crystal, space group, case, functional, remark, result
Ir4CuAuZn6, C2/m, -, vdW-DF-C09, -, average volume per atom 13.6 Å3/atom
rhombohedral Mg3Pd4Sb, R-3m, "Bi replacing Sb, 1 out of 4", r2SCAN+SOC, doubtful: it includes the strain energy of another functional's geometry, substitution energy 0.90 eV
monoclinic Ca4Ag4Te4ICl3, Cm, -, r2SCAN+D3(BJ), -, mh* (harmonic average over directions) 0.566 m₀
tetragonal In2CdGeSe4, I-42m, -, MACE-MPA-0 (machine-learned potential), -, Γ-point frequency of the computational cell's topmost phonon branch 246.6 cm^-1